Calculated properties

Ru4Ni5 [I4/mmm] (on the lattice of Ru4Ir5) was studied in r2SCAN, where its net magnetization equals 0.64 μB per atom.
Within PBEsol, Sc2CoSn [#123] (remark: doubtful) is found to have a net magnetization of 0.14 μB per atom.
Cs2PuO2Br4 [#12] was studied in PBEsol+SOC, where its net magnetization equals 0.19 μB per atom.
C16H28CuN2O2 [#15] ((100) biaxial strain, ε∥ = -2.25%, ε⊥ = 0) was studied in HSE06+D3, where its net magnetization equals 0.02 μB per atom.
Within HSEsol, Co2Pt2Cu3 [C2/m] is found to have a net magnetization of 0.70 μB per atom.
molybdenum(IV) oxide [#205] was studied in SCAN+rVV10, where its net magnetization equals 0.67 μB per atom.
Mn6S3SeTe2 [#8] (using the Zn6S3SeTe2 cell parameters) was studied in LDA (remark: doubtful: the cells may differ in a second way, such as a distortion that only some of them made, so their differences needn't come from the stated change), where its net magnetization equals 2.05 μB per atom.
Fe2PdB2 [#127] was studied in LDA, where its net magnetization equals 0.61 μB per atom.
Within r2SCAN, Y4Co3Zn [#25] ((010) plane strained biaxially by +0.5%) (remark: doubtful: it relaxed to a cell whose proportions differ from the given one's by over 8%) is found to have a net magnetization of 0.22 μB per atom.
Within r2SCAN, Ni8Zn [#139] (under uniaxial strain of -1% in the [110] direction) is found to have a net magnetization of 0.51 μB per atom.
NiO [Pm-3m] was studied in PBEsol+U (remark: not the ground state), where its net magnetization equals 1.00 μB per atom.
IrCu [#221] was studied in PBEsol, where its net magnetization equals 0.26 μB per atom.